Simulation summary

Formula, Space group, Theory, Result
MoO2F2 (molybdenum dioxydifluoride), "Pmc2_1, #26", r²SCAN+rVV10, conduction-band mass along the layers 0.89 m_0; density of states effective mass for electrons 4.6 m_0; effective density of states in the conduction band at room temperature 2.5e+20 cm⁻³; energy separation to the next conduction band 0.47 eV; hole effective mass mh* 1.9 m_0; in-plane hole effective mass 1.3 m_0
Nb4W3Mo, "Pmmm, #47", r2SCAN, real permittivity ε′ at 633 nm -4.3; imaginary part of the dielectric function at 633 nm 19